{"formula": "polar orthorhombic hafnium oxide", "sg": "Pca21, #29", "case": "pair made of a substitutional Ta impurity at the Hf site and a substitutional Si impurity at the Hf site, charge -2, spin 1/2, about C1 symmetry, nucleus: O with 3 Hf at 2.09 to 2.25 Å and 1 Ta at 2.21 Å, 2.21 Å from the atom with the most spin", "xc": "DD-PBE0 on HSE06 geometries", "remark": "the electron may be partly the host's own", "¹⁷O hyperfine coupling (Axx + Ayy + Azz)/3 [MHz]": 0.45, "uniaxial hyperfine constant b of the oxygen-17 nucleus (A∥ = a + 2b) [MHz]": -3.99, "CQ(¹⁷O) [MHz]": -1.73, "site spin magnetisation (Voronoi-cell integration) [electrons]": 0.037}
{"formula": "alpha-alumina", "case": "pair made of the Cu interstitial and a substitutional Ga impurity at the Al site, charge +2, spin 1/2, about C1 symmetry, nucleus: O with 4 Al at 1.90 to 2.10 Å and 1 Cu at 2.00 Å, 2.0 Å from the atom with the most spin", "xc": "r2SCAN on HSE06 geometries", "remark": "in a test radical the isotropic part was over 25% off the all-electron value", "¹⁷O hyperfine coupling (Axx + Ayy + Azz)/3 [MHz]": -17.4, "uniaxial hyperfine constant b of the oxygen-17 nucleus (A∥ = a + 2b) [MHz]": -9.33}
{"formula": "monoclinic zirconia", "sg": "P21/c, #14", "case": "pair made of an O vacancy defect and a substitutional Ge impurity at the Zr site, charge -1, spin 1/2, on the O site with 3 Zr at a mean 2.09 Å, about C1 symmetry, nucleus: O with 3 Zr at 2.08 to 2.16 Å, 2.97 Å from the atom with the most spin", "xc": "r2SCAN on HSE06 geometries", "remark": "in a test radical the isotropic part was over 25% off the all-electron value", "¹⁷O hyperfine coupling (Axx + Ayy + Azz)/3 [MHz]": -9.51, "uniaxial hyperfine constant b of the oxygen-17 nucleus (A∥ = a + 2b) [MHz]": -1.40}